{"formula": "Ba2ZnGe", "sg": "Amm2", "xc": "MACE-MPA-0 (machine-learned potential)", "bulk modulus [GPa]": 26}
{"formula": "Nb2CrZn", "sg": "P4/mmm", "xc": "PET-OMat-S (machine-learned potential)", "bulk modulus [GPa]": 158}
{"formula": "Ca2PtNiGe2", "sg": "P-4m2", "xc": "PET-OMat-S (machine-learned potential)", "bulk modulus [GPa]": 57}
{"formula": "Sr10MgCd", "sg": "I4/mmm", "xc": "DFT (PBEsol)", "bulk modulus [GPa]": 15}
{"formula": "Ba4Ga4Al3Si", "sg": "I-42m", "xc": "DFT (PBEsol)", "bulk modulus [GPa]": 28}
{"formula": "Mg3Nb2O8", "sg": "C2/m", "xc": "DFT (PBEsol)", "bulk modulus [GPa]": 113}
{"formula": "GaAl5N5As", "sg": "Cm", "xc": "PET-OMAD-S (machine-learned potential)", "bulk modulus [GPa]": 155}
{"formula": "Nb6RuAu", "sg": "Pm-3", "xc": "HSE03", "bulk modulus [GPa]": 217}
{"formula": "Li4HF3", "sg": "Pm-3m", "xc": "PET-MAD-S 1.6 (machine-learned potential)", "bulk modulus [GPa]": 64}
{"formula": "Ca3AsBrCl2", "sg": "P4/mmm", "xc": "vdW-DF2", "bulk modulus [GPa]": 37}
{"formula": "K2InH5", "sg": "P4/mmm", "xc": "HISS", "bulk modulus [GPa]": 17}
{"formula": "In2GaAlSb4", "sg": "R3m", "xc": "DFT (PBEsol)", "bulk modulus [GPa]": 47}
{"formula": "CuTa2Sb3", "sg": "P-4m2", "xc": "HSE06 hybrid DFT", "bulk modulus [GPa]": 139}
{"formula": "CsAcF4", "sg": "P4/mmm", "xc": "DFT (PBEsol)", "bulk modulus [GPa]": 52}
{"formula": "MgAl2GeN4", "sg": "Pm", "xc": "DFT (PBEsol)", "bulk modulus [GPa]": 176}
{"formula": "Cu2ZnSnSe2Te2", "sg": "Fmm2", "xc": "PET-OMAD-S (machine-learned potential)", "bulk modulus [GPa]": 56}
{"formula": "TlPN2", "sg": "Fd-3m", "xc": "rVV10", "bulk modulus [GPa]": 174}
{"formula": "Ca3PtAl3Sn2", "sg": "P-62m", "xc": "DFT (PBEsol)", "bulk modulus [GPa]": 66}
{"formula": "MgZnTiSnO6", "sg": "R3", "xc": "MACE-MPA-0 (machine-learned potential)", "bulk modulus [GPa]": 121}
{"formula": "In5N2P2As", "sg": "Imm2", "xc": "MACE-MPA-0 (machine-learned potential)", "bulk modulus [GPa]": 77}
{"formula": "Rb2CaMgF6", "sg": "Fm-3m", "xc": "SevenNet-0+D3(BJ) (machine-learned potential)", "bulk modulus [GPa]": 58}
{"formula": "BaPdInGa", "sg": "R3m", "xc": "PET-MAD-S 1.6 (machine-learned potential)", "bulk modulus [GPa]": 53}
{"formula": "Pb4SSe2Te", "sg": "R3m", "xc": "DFT (PBEsol)", "bulk modulus [GPa]": 53}
{"formula": "RbIBr2 (rubidium dibromoiodide)", "sg": "R-3m", "xc": "AM05", "bulk modulus [GPa]": 11}